First-principles data

O<sub>3</sub>Sb<sub>2</sub> [Pccn, no. 56], O vacancy (V<sub>O</sub>), 4c position, (x, y, z) = (0.25, 0.25, 0.02) by DD-RSH-CAM (remark: further charges may be stable) -> transition level above valence band (+2/0) 2.50 eV, transition level below conduction band (+2/0) 1.35 eV
As<sub>3</sub>Mg<sub>2</sub>PSn<sub>2</sub> [C2, no. 5], Al substitutional on Mg (Al<sub>Mg</sub>) by r²SCAN+rVV10 with HSE06 band edges -> transition level above valence band (+1/0) 1.47 eV, transition level below conduction band (+1/0) 0.01 eV
Hf3GeO8 [P-43m], Al on Hf's site by r²SCAN with HSE06 band edges -> transition level above valence band (0/-1) 1.34 eV, transition level below conduction band (0/-1) 4.76 eV
In<sub>2</sub>Se<sub>3</sub> [Imm2, no. 44], Zr substitutional on In (Zr<sub>In</sub>) by r²SCAN+rVV10 with HSE06 band edges -> transition level above valence band (+1/0) 1.12 eV, transition level below conduction band (+1/0) 0.01 eV